compound, system, functional, remark, TS bond length of the new N-H bond [Å], TS bond length of the scissile C-H bond [Å]
α-cristobalite SiO2(101) with 4.9 single silanols per nm², "reaction O-Zr(NEtMe)3* + NH2 → O-Zr(NEtMe)2(NMeCHMe)* + NH3 (hydrogen abstraction by a radical; following O-H* + Zr(NEtMe)4 → O-Zr(NEtMe)3* + HNEtMe; the grafted Zr is bonded to one O and one OH of the surface), 1.63 nm² cell", r2SCAN+rVV10, the saddle may be that of another motion, 1.80, 1.14